Computed values

We ran r²SCAN+rVV10 on Cs2HgCl4 [Pnma] and found that its gap slope with pressure is -70.6 meV/GPa, its calculated gap slope with log volume is 0.89 eV, its calculated least direct gap slope with log volume is 0.89 eV and its hydrostatic bulk modulus is 12.6 GPa.
When NaGa(SO4)2 [C2/m, monoclinic] is calculated with DFT (r2SCAN), the mean electron mass is 0.68 electron masses.